First-principles data

Compound & System & Functional & Remark & Result \\
\hline
a-In-Zn-O (cation ratio In:Zn = 1:2) & Zn atom (bonded to 3 O; to 4 O without the defect; 2.21 Å from the defect) at an O vacancy holding two H (charge +2; as one H on metal and a hydroxyl; the missing O was bonded to 1 In and 3 Zn; nearest metals Zn at 1.9 Å, Zn at 2.0 Å, In at 2.2 Å, Zn at 2.2 Å and Zn at 2.8 Å) & LAK on r²SCAN geometries & such values missed their lab check; a learned potential made the glass & ⁶⁷Zn NQCC (C_Q) 56.9 MHz \\
a-In-Zn-O (cation ratio In:Zn = 1:1) & Zn atom (bonded to 3 O and 1 H; to 4 O without the defect; 1.77 Å from the defect) at an O vacancy holding one H (charge -1; as H on metal; the missing O was bonded to 1 In and 2 Zn; nearest metals Zn at 1.7 Å, In at 1.9 Å, Zn at 2.0 Å, Zn at 3.1 Å and Zn at 3.4 Å) & r2SCAN & such values missed their lab check; a learned potential made the glass; it may ionize in a larger cell; metals trap two of the electrons, and in HSE06 such forms are almost never as stable as charge +1 & ⁶⁷Zn NQCC (C_Q) -20.2 MHz; asymmetry parameter of the nuclear quadrupole interaction 0.65 \\
a-In-Zn-O (cation ratio In:Zn = 2:1) & Zn atom (bonded to 4 O; 2.75 Å from the defect) at interstitial H (charge +1; as a hydroxyl; nearest metals In at 2.6 Å, In at 2.6 Å, In at 2.7 Å, Zn at 2.8 Å and Zn at 2.9 Å) & LAK on r²SCAN geometries & such values missed their lab check; a learned potential made the glass & ⁶⁷Zn NQCC (C_Q) 20.1 MHz \\
a-In-Zn-O (cation ratio In:Zn = 1:3) & Zn atom (bonded to 4 O; 2.92 Å from the defect) at an O vacancy with one H 3.2 Å away (charge -1; as H on metal; the missing O was bonded to 4 Zn; the metals nearest to the vacant site are Zn at 1.5 Å, Zn at 1.6 Å, Zn at 2.0 Å, Zn at 2.7 Å and Zn at 3.2 Å) & r2SCAN & such values missed their lab check; a learned potential made the glass; it may ionize in a larger cell; metals trap two of the electrons, and in HSE06 such forms are almost never as stable as charge +1 & ⁶⁷Zn NQCC (C_Q) 17.3 MHz; asymmetry parameter of the nuclear quadrupole interaction 0.68 \\
a-Ga-Zn-O (cation ratio Ga:Zn = 1:2) & Zn atom (bonded to 4 O at 1.86 to 2.30 Å), pristine, quenched model 6 & r²SCAN with semicore states & such values missed their lab check; a learned potential made the glass; the sign means little, as η is near 1 & ⁶⁷Zn NQCC (C_Q) 43.5 MHz \\
a-Ga-Zn-O (cation ratio Ga:Zn = 1:1) & Zn atom (bonded to 3 O at 1.84 to 1.97 Å), pristine, quenched model 3 & LAK on r²SCAN geometries & such values missed their lab check; a learned potential made the glass & ⁶⁷Zn NQCC (C_Q) 49.9 MHz \\
a-Ga-Zn-O (cation ratio Ga:Zn = 5:1) & Zn atom (bonded to 4 O; 3.02 Å from the defect) at interstitial H (charge -1; as H on metal; nearest metals Ga at 1.6 Å, Ga at 2.3 Å, Ga at 2.8 Å, Ga at 2.9 Å and Zn at 3.0 Å) & LAK on r²SCAN geometries & such values missed their lab check; a learned potential made the glass; usually not the lowest form at this charge; the sign means little, as η is near 1 & ⁶⁷Zn NQCC (C_Q) 11.5 MHz \\
amorphous 3:2:1 indium-gallium-zinc oxide & Zn atom (bonded to 6 O; to 5 O without the defect; 2.61 Å from the defect) at interstitial H (charge -1; as a hydroxyl; nearest metals Zn at 2.4 Å, Zn at 2.6 Å, Ga at 2.7 Å, In at 2.7 Å and In at 3.0 Å) & r2SCAN & such values missed their lab check; a learned potential made the glass; metals trap two of the electrons, and in HSE06 such forms are almost never as stable as charge +1; includes a lasting rearrangement of the glass & ⁶⁷Zn NQCC (C_Q) -5.0 MHz; asymmetry parameter of the nuclear quadrupole interaction 0.86 \\
a-Ga-Zn-O (cation ratio Ga:Zn = 2:1) & Zn atom (bonded to 4 O at 1.87 to 2.14 Å), pristine, quenched model 4 & LAK on r²SCAN geometries & such values missed their lab check; a learned potential made the glass & ⁶⁷Zn NQCC (C_Q) 30.6 MHz \\
amorphous 2:3:1 indium-gallium-zinc oxide & Zn atom (bonded to 4 O; 2.46 Å from the defect) at interstitial H (charge +1; as a hydroxyl; nearest metals Zn at 2.5 Å, Ga at 2.6 Å, In at 2.6 Å, In at 2.7 Å and In at 2.7 Å) & LAK on r²SCAN geometries & such values missed their lab check; a learned potential made the glass & ⁶⁷Zn NQCC (C_Q) 25.1 MHz \\
amorphous 2:1:3 indium-gallium-zinc oxide & Zn atom (bonded to 4 O; 3.88 Å from the defect) at an O vacancy (charge +2; the missing O was bonded to 1 In, 1 Ga and 2 Zn; nearest metals Zn at 2.1 Å, Zn at 2.3 Å, In at 2.4 Å, Ga at 2.4 Å and Zn at 3.3 Å) & LAK on r²SCAN geometries & such values missed their lab check; a learned potential made the glass & ⁶⁷Zn NQCC (C_Q) -31.3 MHz \\
amorphous In-Ga-Zn oxide (In:Ga:Zn = 1:3:6) & Zn atom (neighbours O at 1.86 and 1.86 Å; H at 1.58 Å; nearest metal Zn at 2.99 Å; 1.58 Å from the defect) at an O vacancy holding one H (charge +1; as H on metal; the missing O was bonded to 1 Ga and 3 Zn; nearest metals Zn at 1.7 Å, Zn at 2.1 Å, Ga at 2.7 Å, Zn at 2.7 Å and Ga at 3.5 Å) & r2SCAN & such values missed their lab check; a learned potential made the glass & ⁶⁷Zn NQCC (C_Q) 58.2 MHz; asymmetry parameter of the nuclear quadrupole interaction 0.14 \\